Formula, Space group, System, Functional, Remark, Result
"methylated amorphous SiO2 (a model of SiOCH), with 2.8 Si-CH3 and 1.4 OH per nm²", -, "reaction Ru(dmbd)(CO)3 → Ru(dmbd)(CO)2* + CO (Ru(dmbd)(CO)3 = tricarbonyl(2,3-dimethylbutadiene)ruthenium) at a full inhibitor layer of acetic acid (bound by AcOH + OH* → C2H3O2* + H2O; 0.7 per nm²), 1.45 nm² cell, gas at 10 Pa", transition-state theory on ωB97M-V//r2SCAN+rVV10, not checked against measurements; an unconfirmed saddle; one patch of a glass that a learned potential made; the slab may have a lower form; with estimated vibrations, "log10 of the net rate per site in s⁻¹, ignoring competing reactions (150 °C) -12.3; log10 of the net rate per site in s⁻¹, ignoring competing reactions (250 °C) -10.3; log10 of the net rate per site in s⁻¹, ignoring competing reactions (350 °C) -8.9"
tetragonal tungsten silicide (WSi₂), I4/mmm, "isolated 2.97 nm thick (101) slab, 30 atomic layers, Si termination top and bottom, bulk-truncated d12(Si–W) = 0.99 Å, 300 K, I ∥ [010], site-projected within atomic spheres", DFT-r2SCAN, -, "share of the ballistic conductance (layer 1 from the top, Si) 2.7 %; share of the ballistic conductance (layer 2 from the top, W) 19.1 %; share of the ballistic conductance (layer 3 from the top, Si) 0.8 %; share of the ballistic conductance (layer 4 from the top, Si) 1.1 %; share of the ballistic conductance (layer 5 from the top, W) 10.8 %; share of the ballistic conductance (layer 6 from the top, Si) 0.7 %"
gaseous TiHCl2, -, name: dichlorohydridotitanium, ωB97M-V//ωB97X-D3(BJ), a ground state's spin is unsure, change in the cation's energy on relaxing from the neutral's geometry -0.51 eV
B-Ta2O5, C2/c, interstitial As, DFT-HSE06, a lower state may be missing; a further charge may be stable; this method missed its lab check, highest stable charge 5 e